CoPdAg$_{2}$In (No. 156), (0001) plane strained biaxially by +2.4%, remaining dimensions unchanged by PBEsol+SOC → net magnetization 0.40 Bohr magnetons per atom
NiPd (R-3m) by r²SCAN → net magnetization 0.57 Bohr magnetons per atom
MnZrF$_{6}$ (No. 148) by r2SCAN+rVV10 → net magnetization 0.62 Bohr magnetons per atom
Sr$_{3}$Mg$_{2}$CoO$_{6}$ (No. 5) by AM05 → net magnetization 0.25 Bohr magnetons per atom